## LiAs2O3I (space group P321)
r²SCAN+rVV10 results
formation energy from the elements: -1.31 eV/atom

## YInTeSe (space group R3m)
r²SCAN+rVV10 results
formation energy from the elements: -1.31 eV/atom

## Zn2SiO4 (space group I-42m, tetragonal)
HSE06 hybrid DFT results
formation energy from the elements: -2.15 eV/atom
measured: Zn2SiO4 (willemite, R-3): formation enthalpy -1636.5 kJ/mol (298 K)

## Y2WO6 (space group C2/c, monoclinic)
r²SCAN+rVV10 results
formation energy from the elements: -3.36 eV/atom
measured: Y2WO6 (P2/c): formation enthalpy -2929 kJ/mol

## Y3ThIrI5 (space group Cm, monoclinic)
r²SCAN+rVV10 results
formation energy from the elements: -1.30 eV/atom

## LiTe (space group Imm2, orthorhombic)
r²SCAN+rVV10 results
formation energy from the elements: -0.79 eV/atom

## Cs3NbS4 (space group I-43m, cubic)
r²SCAN+rVV10 results
formation energy from the elements: -1.45 eV/atom

## Bi2O2Te (space group I4/mmm, tetragonal)
rev-vdW-DF2 results
formation energy from the elements: -0.98 eV/atom

## Cs2ZrI3Cl3 (space group R3m, rhombohedral)
r²SCAN+rVV10 results
formation energy from the elements: -1.91 eV/atom

## ZrBrCl (space group P-3m1, trigonal)
vdW-DF-cx results
formation energy from the elements: -1.63 eV/atom

## Li2Zr(CN2)3 (space group R-3c)
r²SCAN+rVV10 results
formation energy from the elements: -0.72 eV/atom

## LiMoIr6 (space group P-6m2, hexagonal)
r2SCAN meta-GGA results
formation energy from the elements: -0.20 eV/atom

## LiZnCoF6 (space group P42nm, tetragonal)
r²SCAN+U results
formation energy from the elements: -2.54 eV/atom

## Ag7BiO8 (space group Fm-3m, cubic)
r2SCAN meta-GGA results
formation energy from the elements: -0.25 eV/atom

## ScCo2B2 (space group I4/mmm)
r2SCAN meta-GGA results
formation energy from the elements: -0.56 eV/atom

## LiZrS2 (space group R-3m, rhombohedral)
r²SCAN+rVV10 results
formation energy from the elements: -1.77 eV/atom

## Ag3AsI6 (space group P-3)
r²SCAN+rVV10 results
formation energy from the elements: -0.23 eV/atom

## Li6TlTe (space group R-3m)
r2SCAN meta-GGA results
formation energy from the elements: -0.54 eV/atom

## Zr7Sn (space group P4/mmm)
DFT-LDA results
formation energy from the elements: -0.18 eV/atom

## Fe2Be (space group I4/mmm, tetragonal)
r2SCAN meta-GGA results
formation energy from the elements: 0.00 eV/atom

## VO(AsO4) (space group P4/n, tetragonal)
r2SCAN meta-GGA results
formation energy from the elements: -1.86 eV/atom

## Bi(NH3)2I3 (space group C2/m, monoclinic)
HSE06+D3 results
formation energy from the elements: -0.43 eV/atom

## Sc8O11 (space group P-1, triclinic)
r2SCAN meta-GGA results
formation energy from the elements: -3.70 eV/atom

## B32 NaTl
r2SCAN meta-GGA results
formation energy from the elements: -0.17 eV/atom
measured: formation enthalpy -9 kcal/mol (298 K)

## LaCuP2 (space group I4/mmm, tetragonal)
r²SCAN+rVV10 results
formation energy from the elements: -1.00 eV/atom

## Cu2ZrSeS2 (space group Pmma, orthorhombic)
r2SCAN meta-GGA results
formation energy from the elements: -0.95 eV/atom

## CsIr2In6Ga3 (space group P6/mmm)
r2SCAN meta-GGA results
formation energy from the elements: -0.39 eV/atom

## LaGaN2 (space group I-42d, tetragonal)
r2SCAN meta-GGA results
formation energy from the elements: -0.96 eV/atom

## MgNiAl2 (space group Cmcm, orthorhombic)
r2SCAN meta-GGA results
formation energy from the elements: -0.37 eV/atom

## LiCaAl4 (space group R-3m, rhombohedral)
r2SCAN meta-GGA results
formation energy from the elements: -0.19 eV/atom

## CaMn2Bi2 (space group P-3m1, trigonal)
r2SCAN meta-GGA results
formation energy from the elements: -0.42 eV/atom

## Li3Al (space group Pm-3m)
r2SCAN meta-GGA results
formation energy from the elements: -0.03 eV/atom